First-principles data

## SrPt2In2 (space group P-1), Pb(In) (4-fold site), sublattice concentration 1/12
r2SCAN results
substitution energy: 0.50 eV

## AuGaSe2 (space group P42/m), As(Se), sublattice concentration 1/16
r2SCAN+D4 results
remark: doubtful: it relaxed to a cell whose proportions differ from the given one's by over 8%
substitution energy: 1.82 eV

## Sc2ZrAlC (space group P4/mmm), P substituting for C, 1 in 6
LDA results
remark: doubtful: it includes the strain energy of another functional's geometry
substitution energy: 0.30 eV

## HgZn3SeTe3 (space group P3m1), I(Te) (next to 1 Hg and 3 Zn), sublattice concentration 1/12
r2SCAN results
substitution energy: 0.99 eV

## Ga8TeSe4S3 (space group P3m1), Sn(Ga) (site 1 of 8), sublattice concentration 1/24
PET-OMat-S+D3(BJ) (machine-learned potential) results
substitution energy: 1.11 eV

## MgNi4Zn (space group F-43m), Ga(Zn), sublattice concentration 1/4
SCAN results
remark: doubtful: it includes the strain energy of another functional's geometry
substitution energy: -0.30 eV

## ferroelectric LiTaO3, B(Li), sublattice concentration 1/8
LDA results
remark: doubtful: it includes the strain energy of another functional's geometry
substitution energy: 3.91 eV

## hexagonal perovskite Ba5Ta4O15, Hf(Ba) (site 1 of 3), sublattice concentration 1/5
r2SCAN+rVV10 results
remark: doubtful: it includes the strain energy of another functional's geometry
substitution energy: 4.37 eV

## ZrSnS2Se2 (space group Cc), Al(Sn), sublattice concentration 1/4
MACE-MPA-0 (machine-learned potential) results
substitution energy: -0.68 eV

## BaMgAu2Ga (space group I-4m2), In(Au), sublattice concentration 1/10
AM05 results
remark: doubtful: it includes the strain energy of another functional's geometry
substitution energy: 0.57 eV

## MAX-phase Ta2GaC, P(C), sublattice concentration 1/8
r2SCAN results
remark: doubtful
substitution energy: 2.36 eV

## CsClF2 (space group R-3m), I(Cl), sublattice concentration 1/8
r2SCAN results
substitution energy: -0.97 eV

## Pt2Si3 (space group P63/mmc), Re substituting for Si (4-fold site), 1 in 18
PBEsol results
substitution energy: 3.05 eV

## rhombohedral KNbO3, Pb(K), sublattice concentration 1/7
r2SCAN results
substitution energy: 2.41 eV

## Sn2Si3C2Ge3 (space group C2), Sb(Sn), sublattice concentration 1/6
r2SCAN results
substitution energy: 0.64 eV

## Ga2Te5 (space group I4/m), Zr(Ga), sublattice concentration 1/8
r2SCAN results
substitution energy: -0.11 eV